Simulation summary

TbBS₃ in Pna2₁ by r2SCAN shifted to the HSE06 gap (remark: 4f levels left out) → onset of direct absorption at 1 per μm 3.37 eV, theoretical onset above band gap 0.06 eV, onset of direct absorption at 10 per μm 3.42 eV, direct absorption at 589 nm 0.00 per μm, efficiency of an ideal solar cell 0.5 μm thick by direct absorption 1.9 %
C₁₄H₁₁IN₂S in P-1 by r2SCAN+rVV10 shifted to the HSE06 gap → onset of direct absorption at 1 per μm 3.61 eV, theoretical onset above band gap 0.24 eV, onset of direct absorption at 10 per μm 3.74 eV, direct absorption at 589 nm 0.00 per μm, efficiency of an ideal solar cell 0.5 μm thick by direct absorption 1.0 %